Calculated properties

[r²SCAN+rVV10] monoclinic SiPN₃ in Cc: density ρ = 3.02 g/cm^3, energy above the lowest-energy combination of other phases = 6 meV/atom, E_coh per atom = 5.42 eV per atom
[r²SCAN+U] Na2FeO4 in Cmcm: density ρ = 2.94 g/cm^3, energy above the lowest-energy combination of other phases = 127 meV/atom
[DFT (r2SCAN)] tetragonal Rb₂Ba₃O₃F₂ in I4/mmm: density ρ = 5.14 g/cm^3, energy above the lowest-energy combination of other phases = 19 meV/atom, E_coh per atom = 4.57 eV per atom
[DFT-PBE] BaSrAuSb in F-43m: density ρ = 6.76 g/cm^3, energy above the lowest-energy combination of other phases = 10 meV/atom, E_coh per atom = 3.25 eV per atom